First-principles data

gaseous Ga(dmae)⁺ (doublet, cation of: (2-dimethylaminoethoxo)gallium) was studied in ωB97X-D3(BJ), where its Ga–O distance equals 1.785 angstrom, its Ga–N distance equals 2.074 angstrom and its N–Ga–O angle equals 91 deg.

gaseous Si(OEt)3 (name: triethoxosilicon) was studied in ωB97X-D3(BJ), where its E_ZPE equals 5.844 eV.